Calculated properties

crystal  symmetry  system  functional  remark  volume [Å³/atom]
tetragonal AlLa<sub>2</sub>O<sub>6</sub>Sc  I4/m  -  PBE  -  12.3
hexagonal SSe<sub>3</sub>W<sub>2</sub>  P-6m2  -  GFN1-xTB (tight binding)  -  18.3
orthorhombic O<sub>6</sub>Si<sub>2</sub>Ti  C222  -  PET-OMAD-S (machine-learned potential)  -  15.7
tetragonal CoFe<sub>4</sub>Pt<sub>5</sub>  P4/mmm  under uniaxial strain of -0.75% in the [100] direction  EAM (force field)  -  12.8
monoclinic AlBP<sub>2</sub>  Pm  under uniaxial strain of +1% in the [001] direction  CHGNet 0.3.0 (machine-learned potential)  -  15.7
Pb2HfZrO6  P4mm  -1.6% biaxial strain in the (110) plane  r2SCAN  -  14.1
tetragonal CCu<sub>2</sub>N<sub>2</sub>  I4/mmm  -2.25% (100) biaxial strain  MACE-MPA-0 (machine-learned potential)  -  12.2
AuZnP3  C2/m  +1.5% uniaxial strain along [100]  SevenNet-0 (machine-learned potential)  -  19.0
cubic Fe<sub>2</sub>KS<sub>6</sub>  Fd-3m  -  PBE  not the ground state  20.9
orthorhombic Hf<sub>3</sub>O<sub>8</sub>Zr  Amm2  +0.75% (010) biaxial strain  PET-OMAD-S (machine-learned potential)  -  11.0
cubic O<sub>6</sub>Pb<sub>2</sub>SnTa  Fm-3m  -  MACE-MPA-0 (machine-learned potential)  -  14.2
monoclinic AlGaO<sub>3</sub>  Cm  -0.8% (100) biaxial strain  MACE-MPA-0 (machine-learned potential)  -  10.2